Relaxed structures from a DFT study of N on O's site near the interface of amorphous HfO2 on amorphous InGa3Zn2O8

They can include metastable forms and reference structures, such as a clean host or a free molecule. Learned potentials proposed many of the starting structures, and made any amorphous part.

A periodic cell (Ga60Hf80In20NO319Zn40, charge +3, net moment 2 μB), relaxed in HSE06:
520
Lattice="11 11 0 -11 11 0 0 0 25.96" pbc="T T T"
O -4.752 8.444 0.016
Ga 0.822 4.844 0.171
Ga 0.873 15.86 0.204
O 0.64 1.343 0.389
O 0.643 12.35 0.394
Ga 1.801 9.38 0.546
O 4.415 5.839 0.607
Ga -9.2 9.361 0.58
O 4.305 11.01 0.644
O -6.711 10.991 0.678
O 4.49 16.758 0.724
O 3.447 8.488 0.84
O 0.546 19.034 0.816
O -0.717 5.859 0.901
O 0.444 8.141 0.857
O -7.562 8.463 0.924
Zn 4.766 12.913 1
O -0.746 16.841 0.965
In -1.244 2.442 1.099
Zn -6.175 12.873 1.071
In -1.233 13.424 1.122
O -3.233 9.937 1.295
O 7.675 9.997 1.285
O 1.819 5.511 1.635
O -3.825 5.857 1.692
Zn -3.665 11.8 1.73
Zn 7.28 11.881 1.708
O 1.824 16.502 1.689
Zn 7.049 7.943 1.79
Zn -3.927 7.969 1.774
In -1.179 9.771 1.832
In 9.74 9.833 1.849
O -3.871 16.777 1.788
O -10.003 10.363 1.95
O 1.067 10.381 1.955
Ga -6.512 9.75 2.099
Ga 4.5 9.789 2.074
Ga -9.594 12.286 2.147
O 6.228 13.641 2.13
Zn 5.694 15.598 2.078
Ga 0.524 6.779 2.249
Ga 1.416 12.289 2.15
O -7.841 13.025 2.196
O 3.161 13.025 2.191
O -4.677 13.476 2.24
Ga 0.511 17.765 2.28
O -2.011 18.801 2.315
O 0.59 3.026 2.386
In 3.497 6.754 2.373
O -1.996 7.75 2.362
O 0.6 14.014 2.408
O -2.084 3.749 2.531
Ga -2.115 5.639 2.535
O -1.633 11.842 2.505
O 9.323 11.878 2.478
Ga -2.097 16.601 2.535
In 3.455 17.761 2.474
O -2.069 14.712 2.573
Zn 2.612 3.843 2.688
Zn 2.616 14.833 2.723
Zn -5.029 15.383 2.658
O 5.207 8.081 2.832
O -5.79 8.053 2.873
O -5.237 10.972 2.99
O 5.77 11.068 2.983
O 1.768 7.846 3.09
O 1.708 18.854 3.151
O 4.223 4.92 3.348
O 4.217 15.905 3.375
O -0.4 5.804 3.523
O -7.69 10.16 3.459
O 3.364 10.163 3.474
Zn 7.561 13.911 3.605
O -0.405 16.786 3.556
Ga 1.549 9.635 3.723
Ga -9.514 9.653 3.736
Zn -6.955 11.975 3.71
Zn 4.06 12.012 3.711
Zn -3.207 13.685 3.752
Ga 0.148 4.074 3.877
Ga 0.146 15.055 3.894
O -0.695 9.604 3.97
O -0.736 20.645 3.98
O 1.191 11.742 4.095
O -9.843 11.751 4.081
O -2.806 6.025 4.311
O -2.796 17.071 4.289
O 1.889 4.285 4.545
In -1.954 7.933 4.505
Ga -4.264 10.616 4.474
Ga 6.728 10.655 4.476
In -0.881 11.725 4.528
In 10.073 11.798 4.518
In -1.983 18.979 4.49
O 1.878 15.25 4.587
Ga -5.56 7.858 4.719
Ga 5.401 7.885 4.701
O -3.903 8.86 4.7
O 7.059 8.884 4.656
O -4.477 14.694 4.835
O 3.479 6.913 4.878
O -2.978 11.959 4.946
O 3.452 17.881 4.889
O -0.762 2.968 5.029
O 8.02 11.94 4.964
O -0.806 13.947 5.027
Ga 3.44 5.074 5.146
O 6.619 14.552 5.099
Ga 3.444 16.039 5.172
O -7.304 12.949 5.269
O 3.701 12.966 5.279
Ga -3.783 16.223 5.529
Ga -3.785 5.181 5.567
O 1.604 9.271 5.573
O 1.59 20.292 5.587
O -5.112 6.419 5.72
O 5.907 6.464 5.712
O -5.129 11.212 5.978
O 5.865 11.216 6
In -9.092 12.25 6.014
In 1.928 12.255 6.018
Ga 2.758 8.016 6.139
Zn -5.911 13.934 6.094
Ga 2.74 19.015 6.123
Zn 5.082 13.902 6.177
O -6.442 8.678 6.335
O 4.561 8.688 6.352
O -1.28 7.885 6.461
O -1.302 18.9 6.452
O -0.206 0.324 6.565
O -0.198 11.3 6.563
Zn 0.016 9.292 6.688
Zn -0.009 20.315 6.684
Ga -0.559 3.387 6.802
O 4.093 4.537 6.806
Ga -3.572 12.057 6.789
Ga 7.441 12.081 6.779
Ga -0.564 14.382 6.796
O 4.074 15.519 6.842
Ga -6.277 10.361 7.108
Ga 4.734 10.364 7.135
O -3.064 16.163 7.237
O 1.06 2.649 7.299
O -0.48 5.131 7.3
O -3.073 5.181 7.291
O 1.043 13.629 7.301
O -0.479 16.126 7.297
Zn -5.358 7.212 7.417
Zn 5.649 7.233 7.418
O -7.984 11.001 7.381
O 3.018 10.998 7.385
O -4.671 13.355 7.5
O -1.912 2.314 7.581
Ga -1.892 6.602 7.626
O -1.913 13.305 7.575
O 6.317 13.306 7.587
Ga -1.886 17.595 7.607
O 2.031 7.415 7.711
O 2.032 18.424 7.711
O -2.697 10.735 7.784
O 8.29 10.744 7.815
O -3.616 7.637 8.236
Ga -1.091 11.623 8.198
Ga 9.902 11.628 8.207
Zn 0.913 5.881 8.27
O 7.389 7.616 8.266
Zn 0.914 16.888 8.265
O -5.228 10.419 8.599
O 5.759 10.36 8.648
In -3.309 3.593 8.679
Ga 4.228 4.668 8.748
O 0.386 9.802 8.666
In -3.303 14.6 8.661
O 0.386 20.809 8.666
Ga 4.208 15.662 8.773
O -6.465 6.641 8.897
O 4.54 6.639 8.895
Ga -3.573 9.403 8.852
Ga 7.446 9.391 8.884
Ga -8.816 10.335 8.891
Ga 2.182 10.329 8.89
Zn 1.773 2.649 9.011
Zn 1.773 13.643 9.005
O -7.226 13.886 9.149
O -0.817 6.89 9.218
Zn -5.555 12.559 9.152
Zn 5.457 12.552 9.203
O 3.762 13.873 9.16
O -0.826 17.887 9.21
Ga 2.835 7.379 9.448
Ga 2.837 18.387 9.446
O 2.355 5.464 9.598
O -7.555 9.176 9.57
O 3.439 9.163 9.556
O -4.971 15.626 9.568
O 6.015 15.62 9.588
O 2.355 16.464 9.591
Ga -0.298 8.678 10.007
O -9.058 11.775 9.964
O 1.942 11.767 9.963
O -1.118 11.988 10.027
O 9.891 11.987 10.039
Ga -0.291 19.682 10.008
O -2.071 9.314 10.125
O -3.84 13.049 10.052
O 7.172 13.052 10.1
In -4.691 6.635 10.196
In 6.325 6.634 10.2
O 8.937 9.297 10.152
O -2.155 15.167 10.447
O -2.135 4.158 10.462
O -4.6 8.831 10.474
O 6.423 8.817 10.527
O 1.32 7.834 10.612
Ga 4.854 9.886 10.633
O 1.319 18.834 10.604
O 1.106 3.143 10.746
Ga -1.454 5.871 10.688
Ga -6.155 9.896 10.666
O 1.106 14.135 10.738
Ga -1.459 16.878 10.685
O -6.177 11.717 10.767
O 4.816 11.708 10.794
Ga -2.719 11.938 10.994
Ga 8.301 11.938 11.02
Zn -10.527 11.441 11.131
Zn 0.468 11.437 11.114
O -2.868 6.855 11.183
In -7.701 12.99 11.203
In 3.288 12.996 11.206
O -2.864 17.85 11.232
Ga 1.829 4.794 11.373
Ga 1.829 15.792 11.368
Zn -3.799 14.48 11.532
Zn 7.202 14.497 11.541
O 3.505 4.007 11.721
O -0.018 5.336 11.694
Ga -3.074 8.804 11.667
Ga 7.955 8.796 11.725
O 3.514 15.018 11.693
O -0.025 16.314 11.67
O 5.098 6.619 11.887
O -5.927 6.665 11.873
O 0.061 9.599 11.867
O 0.071 20.604 11.872
In -0.742 3.162 12.018
In -0.748 14.149 11.989
O -3.324 10.687 12.192
O 7.739 10.68 12.232
O 4.448 9.342 12.334
O -6.505 9.379 12.379
Ga 1.103 8.042 12.494
O -2.687 13.102 12.486
O 8.315 13.119 12.51
Ga 4.7 16.054 12.537
Ga 1.094 19.035 12.493
Ga 4.708 5.021 12.567
O -0.069 1.302 12.8
O 2.114 6.336 12.848
O -0.069 12.292 12.782
O 2.096 17.329 12.829
O -8.234 11.935 12.907
O 2.75 11.966 12.917
O -4.812 15.04 13.001
O 6.211 15.123 12.988
Zn 5.659 8.062 13.129
Zn -5.34 8.059 13.175
O 1.257 3.701 13.337
O 1.261 14.702 13.317
O -0.422 7.387 13.425
O -3.436 8.264 13.364
O 7.57 8.252 13.441
Zn -0.683 10.46 13.429
O -0.451 18.371 13.381
Zn 10.317 10.433 13.454
Zn -7.624 10.201 13.591
Zn 3.448 10.256 13.576
O -1.311 4.227 13.809
O -1.305 15.2 13.784
Hf 0.265 16.506 13.839
Hf 0.268 5.503 13.868
Hf 1.508 1.906 14.092
O 2.045 8.629 14.08
Hf -3.636 11.802 14.052
Hf 7.405 11.883 14.071
Hf 1.476 12.924 14.099
O 2.047 19.613 14.073
O 4.338 5.229 14.438
O 4.281 16.241 14.385
Zn -2.097 7.476 14.49
Zn -2.146 18.284 14.499
Hf 3.176 6.922 14.685
O -2.116 10.7 14.711
Hf 3.151 17.927 14.706
O 8.881 10.712 14.753
O -5.332 13.004 14.768
O 5.677 13.064 14.764
O 4.893 7.978 14.914
O -6.094 7.921 14.971
O -10.467 10.863 15.032
Hf 5.751 15.051 15.049
O 0.493 10.896 15.076
Hf -5.209 14.992 15.062
O -4.903 10.592 15.249
O 6.068 10.671 15.163
O -2.632 13.129 15.334
O 8.44 13.171 15.345
O 1.691 5.638 15.38
O -3.59 16.069 15.446
O 1.657 16.655 15.363
O -7.74 10.517 15.509
O 3.246 10.583 15.474
O -8.035 13.34 15.53
O 2.89 13.368 15.544
O -3.648 5.082 15.607
O -0.869 5.932 15.644
O -0.908 16.91 15.596
O 0.312 2.279 15.722
O 0.166 13.35 15.669
Hf -1.851 4.099 15.81
Hf -1.751 14.99 15.783
O -3.014 7.898 16.145
Hf 1.544 9.481 16.061
Hf -6.418 11.875 16.116
Hf -1.136 11.865 16.096
Hf 4.579 11.948 16.147
Hf 9.922 11.88 16.096
Hf -9.482 9.485 16.153
Hf 6.182 8.964 16.295
O -3.15 18.645 16.252
Hf -4.831 8.83 16.396
O 2.659 7.696 16.559
O 2.65 18.681 16.601
O 0.011 8.119 16.748
O -0.055 19.097 16.667
O 5.396 15.037 17.046
Hf 1.797 2.975 17.135
O -0.033 4.108 17.131
Hf 0.693 6.198 17.051
O -0.037 15.152 17.126
Hf 0.683 17.216 17.056
Hf 1.775 14.003 17.156
O -5.392 15.14 17.151
O 10.219 10.388 17.439
Hf -3.942 16.954 17.41
O 5.424 7.424 17.455
O -0.937 10.418 17.516
O -5.517 7.218 17.568
O -5.015 12.204 17.588
O 5.973 12.306 17.594
O -2.553 15.45 17.645
O -2.571 4.258 17.727
O 4.906 9.958 17.651
Hf -1.829 19.55 17.732
Hf -4.165 5.621 17.807
Hf -1.864 8.486 17.755
O -6.082 9.773 17.848
O 7.514 9.773 17.765
O -1.498 1.779 17.907
O -3.53 9.659 17.904
O 2.244 9.997 17.861
O -8.832 10.078 17.905
O -7.449 12.923 17.902
O -1.511 12.921 17.87
O 3.475 12.921 17.913
O 2.175 15.84 18.012
O 2.207 4.812 18.064
Hf 3.67 8.377 18.255
Hf -7.334 8.117 18.417
O 1.089 1.691 18.478
O 1.014 12.679 18.477
O -2.759 6.841 18.686
Hf -5.687 13.781 18.716
O -2.715 17.943 18.686
Hf 5.257 13.886 18.789
Hf -1.008 3.581 18.912
O -0.235 5.779 18.924
Hf -1.024 14.735 18.913
O -0.265 16.838 18.913
O 1.656 18.56 18.999
O 1.924 7.438 19.132
Hf -4.551 10.91 19.194
Hf 6.46 11.05 19.19
Hf 10.131 11.343 19.244
Hf -0.88 11.502 19.224
N 5.647 5.868 19.331
Hf -8.277 11.496 19.305
Hf 2.685 11.521 19.321
O 6.102 15.765 19.449
O -0.823 8.369 19.535
O -0.843 19.616 19.507
O 4.508 6.328 19.551
O -4.026 13.222 19.744
O 3.819 17.481 19.664
O 6.913 13.114 19.793
Hf 1.617 5.5 19.915
Hf 1.769 16.665 19.9
O 3.407 9.476 20.035
O -6.311 11.972 19.977
O 4.64 11.967 19.96
O -7.716 9.453 20.096
O 0.803 10.732 20.105
O -2.603 10.832 20.083
O 8.372 10.807 20.071
O -2.26 15.604 20.233
O 0.665 3.811 20.315
O -2.133 4.501 20.303
O -10.14 10.875 20.274
O 0.68 14.933 20.268
O -1.076 1.99 20.427
O 4.186 14.475 20.439
Hf -1.573 6.495 20.458
Hf 0.961 8.74 20.501
O -1.166 13.146 20.484
O -6.397 14.599 20.469
Hf -1.536 17.538 20.458
Hf 1.001 19.812 20.537
O -4.842 9.765 20.891
O 6.173 9.805 20.907
O -8.519 12.76 21.043
O 2.321 12.651 21.083
Hf 4.705 16.361 21.192
O 0.379 6.755 21.293
O -2.933 7.708 21.329
Hf 7.514 14.319 21.291
O 0.402 17.861 21.252
O -2.927 18.72 21.319
Hf -3.319 14.214 21.351
Hf 0.596 2.149 21.518
O 2.685 5.677 21.603
Hf 0.537 13.382 21.567
Hf 4.699 5.277 21.657
O 2.618 16.609 21.732
Hf 4.418 9.117 21.848
Hf -2.877 9.655 21.793
Hf 8.123 9.665 21.797
Hf -6.608 9.058 21.882
O -0.704 9.467 21.925
O -0.718 20.511 21.919
O -4.405 4.962 21.998
O -5.721 7.211 22.009
Hf -6.713 12.971 22.012
Hf 4.174 13.059 22.006
O -4.305 15.899 21.976
O 5.294 7.218 22.064
O 2.303 8.458 22.081
O 2.299 19.453 22.154
O -1.904 5.735 22.523
O -6.716 10.987 22.53
O 4.213 11.015 22.503
O -4.716 13.155 22.529
O 6.177 13.191 22.508
O -1.827 16.733 22.457
O -2.333 2.795 22.87
O 4.206 15.013 22.902
Hf -3.782 6.724 22.975
O -2.252 13.833 23.012
O -6.811 14.909 23.029
Hf -3.694 17.7 22.971
O 0.491 3.396 23.083
Hf 1.619 6.814 23.058
O 0.484 14.543 23.149
Hf 1.62 17.777 23.087
O 0.484 0.886 23.223
O 0.418 11.984 23.221
O -3.866 8.777 23.433
O 7.241 8.709 23.487
O -2.311 10.768 23.46
O 8.686 10.758 23.495
Hf -0.312 10.176 23.728
Hf -1.305 4.303 23.783
Hf -0.337 21.137 23.757
O 0.401 8.228 23.974
O -6.735 8.94 24.014
O 4.269 8.987 23.98
O -7.826 12.681 24.017
O 3.149 12.747 23.999
Hf -1.365 15.441 23.953
O 0.291 19.197 23.958
O 3.155 6.342 24.256
O 5.814 5.948 24.422
Hf 7.085 13.24 24.404
O 3.096 17.384 24.394
O 0.307 5.786 24.46
O -5.214 5.999 24.476
Hf -3.872 13.205 24.474
O 0.315 16.814 24.548
Hf -7.059 10.861 24.6
Hf 3.916 10.905 24.553
Hf 1.29 2.157 24.671
O -4.901 11.325 24.723
O 6.081 11.331 24.663
Hf 1.258 13.207 24.682
O -2.501 17.491 24.743
O -2.594 6.797 24.77
Hf 4.134 15.513 24.796
O -2.964 4.002 24.952
Hf 4.13 4.493 24.975
O -9.07 10.292 24.981
O 1.915 10.336 24.951
Hf -3.478 9.944 25.13
Hf 7.494 9.975 25.148
O -2.988 14.937 25.109
Hf 4.646 7.492 25.278
Hf -0.8 7.364 25.364
Hf -6.381 7.476 25.376
O -1.371 9.435 25.447
O 5.416 14.029 25.397
Hf -0.819 18.37 25.432
O -0.34 3.482 25.492
O 2.306 3.812 25.495
O -5.574 14.006 25.473
O -0.327 14.51 25.55
O 2.33 14.837 25.479
O -1.403 20.413 25.52
Zn -3.747 5.53 25.786
O 6.313 8.356 25.942
O -2.741 12.29 25.896
O 8.206 12.354 25.878
Zn -3.872 16.455 25.877
